Computed values

HSE06 hybrid DFT gives a Hf atom (bonded to 6 O at 1.92 to 2.24 Å; 2.4 Å from the defect's centre; 2.3 Å into the amorphous HfO2 from the SiO2/HfO2 interface nearest the channel's upper face) at an O vacancy (charge +2; 1.1 Å into the amorphous HfO2 from the SiO2/HfO2 interface nearest the channel's upper face) in a stack of HfO2/SiO2 on Si(001) (remark: one small model of the interface; includes a wider rearrangement of the stack) an IAO atomic charge of hafnium in the electronic ground state of 1.53 e.
HSE06 hybrid DFT predicts that a Hf atom (bonded to 5 O at 1.97 to 2.20 Å; 2.0 Å from the defect's centre; 1.8 Å into the monoclinic HfO2 from the interface) at an O vacancy (charge -2; 3.5 Å into the monoclinic HfO2 from the interface) in a stack of m-HfO2(001) on a-SiO2 (remark: one small model of the interface) has an IAO atomic charge of hafnium in the electronic ground state of 1.03 e.
HSE06 hybrid DFT predicts that a Hf atom (bonded to 7 O at 2.04 to 2.36 Å; 3.1 Å from the defect's centre; 3.0 Å into the amorphous HfO2 from the interface) at an O vacancy with added 2 H (charge 0; at the interface) in a stack of Si(001)–HfO2 interface (remark: one small model of the interface) has an IAO atomic charge of hafnium in the electronic ground state of 1.53 e.